Formula & Symmetry & Case & Theory & Remark & Atomic p spin population ρ$_p$ (PAW sphere) [electrons] \\
\hline
quartz (SiO$_2$) & P3$_2$21, No. 154 & Hf-for-Si substitution neighboring an O vacancy, charge -1, spin 1/2, about C1 symmetry, nucleus: O with 2 Si at 1.59 to 1.68 Å, 3.87 Å from the atom with the most spin & HSE06 & a lower, rearranged state exists & 0.009 \\
m-HfO$_2$ & - & O self-interstitial, charge -1, spin 1/2, about C1 symmetry, nucleus: O with 2 O at 2.03 to 2.30 Å and 3 Hf at 2.10 to 2.35 Å, part of the defect and with the most spin & HSE06 & this charge is never the stable one & 0.517 \\
corundum (Al$_2$O$_3$) & - & O self-interstitial neighboring an O self-interstitial, charge +1, spin 1/2, about C1 symmetry, nucleus: O with 1 O at 1.33 Å and 2 Al at 1.82 to 2.16 Å, 1.33 Å from the atom with the most spin & HSE06 & - & 0.218 \\